Computed values

| Formula | Symmetry | System | Method | Result |
|---|---|---|---|---|
| cesium aluminum molybdate | P-3m1 | hole carriers | HSE06 + SOC | thermopower at 600 K for a doping level of 1e+18 cm⁻³ 741 μV K⁻¹; thermopower at 600 K for a doping level of 1e+19 cm⁻³ 543 μV K⁻¹; thermopower at 600 K for a doping level of 1e+20 cm⁻³ 347 μV K⁻¹; thermopower at 600 K for a doping level of 1e+21 cm⁻³ 169 μV K⁻¹ |
| Cd7MgTe8 | F-43m | - | r2SCAN meta-GGA | bandgap at T = 300 K calculated with r²SCAN+rVV10 1.23 eV |
| TiVO4 | Pmn21 | at 300 K | r2SCAN+U | 50% thermal conductivity accumulation frequency 90 cm-1; 90% thermal conductivity accumulation frequency 268 cm-1 |
| IO6RbSn | P6322 | calculated at 300 K | r2SCAN meta-GGA | median group velocity vg of the heat carriers in the most thermally resistive direction 1.3 km/s; κ-weighted median phonon lifetime for transport along the least conductive direction 13 ps |
| Cd2B2O5 | P-1 | - | r2SCAN meta-GGA | phonon free energy at 50 K 92 meV/atom; phonon free energy at 100 K 90 meV/atom; phonon free energy at 200 K 80 meV/atom; phonon free energy at 298 K 64 meV/atom; phonon free energy at 600 K -18 meV/atom; phonon free energy at 1000 K -178 meV/atom |
| Al2PSb | I-42d | - | r2SCAN + SOC | thermoelectric power of the undoped crystal at 900 K with density-of-states scattering -479 μV K⁻¹ |
| SbSiTe3 | R-3 | - | r2SCAN+rVV10 | average second-order on-site IFC of Sb atoms 73 N/m; average second-order on-site IFC of Si atoms 197 N/m; average second-order on-site IFC of Te atoms 86 N/m |
| CdHg2O6S | P-1 | conduction electrons | r2SCAN + SOC | thermopower at 600 K for a doping level of 1e+18 cm⁻³ -498 μV K⁻¹; thermopower at 600 K for a doping level of 1e+19 cm⁻³ -303 μV K⁻¹; thermopower at 600 K for a doping level of 1e+20 cm⁻³ -128 μV K⁻¹ |